{"compound": "Sr₆GaP₅", "space_group": "P6₃/mcm, #193", "method": "optB88-vdW", "remark": "doubtful: it includes the strain energy of another functional's geometry", "ΔH_f [eV/atom]": -1.18}
{"compound": "K2CoSe2", "space_group": "Ibam", "system": "spins alternating (110) planes", "method": "PBEsol", "ρ_calc [g/cm^3]": 3.584, "mean NN distance [angstrom]": 2.728}
{"compound": "indium nitride", "system": "(11-20) plane strained biaxially by -3.6%, remaining dimensions unchanged", "method": "MACE-MPA-0 (machine-learned potential)", "lowest optical-branch frequency at the BZ center (negative for an imaginary mode) [cm^-1]": 84.54}
{"compound": "ZrSiO4", "space_group": "P2", "method": "SevenNet-l3i5 (machine-learned potential)", "ΔH_f [eV/atom]": -2.95, "experiment": "ZrSiO4 (phase not stated): formation enthalpy = -484 kcal/mol, or -3.5 eV/atom (298 K)"}
{"compound": "TiNbO₄", "space_group": "I-4m2, #119", "method": "LAK", "remark": "doubtful: it includes the strain energy of another functional's geometry", "energy difference ΔE with respect to the I41/a phase [meV/atom]": -72.04}
{"compound": "GaAlSe₃", "space_group": "C2/m, #12", "method": "PBE", "ΔH_f [eV/atom]": -0.64}
{"compound": "In2AsP", "space_group": "P-4m2", "method": "LDA", "lowest optical-branch frequency at the BZ center (negative for an imaginary mode) [cm^-1]": 57.38}
{"compound": "HfVN2", "space_group": "P-6m2", "method": "PBEsol", "average DOS within approximately ±0.2 eV of the Fermi level [states/eV per atom]": 0.617, "mean Fermi velocity ⟨v_F⟩ [10⁵ m/s]": 3.730}
{"compound": "FeNiCdZn", "space_group": "Pmm2, #25", "system": "+2.4% (001) biaxial strain", "method": "PBE", "lattice parameter along the a axis [angstrom]": 2.821, "cell parameter along the b axis [angstrom]": 4.478, "cell length c [angstrom]": 4.654, "ρ_calc [g/cm^3]": 8.258, "mean NN distance [angstrom]": 2.638, "smallest first-neighbour distance of nickel [angstrom]": 2.564}
{"compound": "Mo₂ReS₅Se", "system": "ultrathin sheet", "method": "PBE", "lattice parameter along the a axis [angstrom]": 3.287, "cell parameter along the b axis [angstrom]": 16.70, "mean NN distance [angstrom]": 2.411, "thickness d from the bottommost to the topmost atom [angstrom]": 3.249}
{"compound": "HfSnSi2O8", "space_group": "I-4m2", "method": "r2SCAN", "cell volume per atom [A^3/atom]": 10.7}
{"compound": "WHf3Se5Te3", "space_group": "P3m1", "method": "rVV10", "average DOS within approximately ±0.4 eV of the Fermi level [states/eV per atom]": 0.374}